Computed values

With DFT (LDA), we obtain for BaGaAlTe₄(1 0 0) [P4/nbm] (thickness t = 16.8 Å) a CBM depth below vacuum of 4.27 eV. In experiments on InN (P63mc), the electron affinity is 5.8 eV (approximate value). Calculations on hexagonal InN(10-10) (thickness t = 9.2 Å) with DFT-HSE06 yield a CBM depth below vacuum of 4.67 eV. Calculations on Cs₂Sb₂Al₂O₇(10-11) [P-3m1] (thickness t = 8.7 Å) with DFT-HSE06 yield a CBM depth below vacuum of 2.04 eV. Experiment gives HfO2 (phase not stated) an electron affinity of 2.7 eV. Calculations on m-HfO₂(1 0 0) (thickness t = 15.1 Å) with sX-LDA yield a CBM depth below vacuum of 3.71 eV. With r2SCAN+D3(BJ), we obtain for a two-dimensional (2D) nanosheet of Ge₃As₂P [C2/m] (1 ML) a CBM depth below vacuum of 3.76 eV. With r2SCAN+D3(BJ)-ATM+SOC, we obtain for Rb₅H₃Cl₂(1 0 0) [C2/m] (thickness t = 18.7 Å) a CBM depth below vacuum of 0.32 eV. With DFT-HSE06, we obtain for orthorhombic AgGaS₂(0 1 0) (thickness t = 11.9 Å) a CBM depth below vacuum of 3.92 eV. With PBEsol+D3, we obtain for ordered BaSe₀.₅Te₀.₅(11-20) [R-3m] (thickness t = 19.0 Å) a CBM depth below vacuum of 1.84 eV. In the lab, CdTe (F-43m) shows an electron affinity of 4.28 eV (p-type). With HLE17, we obtain for the (010) surface of CdTe [Pbca] (4.6 Å film) a CBM depth below vacuum of 4.17 eV. With MGGAC, we obtain for the (010) surface of BeZn2S3 [Imm2] (21.9 Å film) a CBM depth below vacuum of 2.82 eV. With HISS, we obtain for ordered GaP₀.₅Sb₀.₅(1 1 0) [I-42d] (thickness t = 12.3 Å) a CBM depth below vacuum of 3.88 eV. With DFT-r2SCAN, we obtain for Ba₃Sc₂Bi₄(0 1 0) [C2/m] (thickness t = 7.4 Å) a CBM depth below vacuum of 3.18 eV. Calculations on NiAs-type MgSe(10-10) (thickness t = 10.0 Å) with HISS+SOC yield a CBM depth below vacuum of 3.55 eV. Calculations on ordered Mg₀.₅Hg₀.₅S(0 1 0) [Pmc2₁] (thickness t = 7.0 Å) with DFT-r2SCAN yield a CBM depth below vacuum of 4.40 eV. With mBEEF, we obtain for RbLi₂F₃(1 0 0) [Immm] (thickness t = 3.8 Å) a CBM depth below vacuum of 1.04 eV. Calculations on BaCaPb(0 0 1) [P4/nmm] (thickness t = 8.4 Å) with DFT-PBEsol yield a CBM depth below vacuum of 1.87 eV.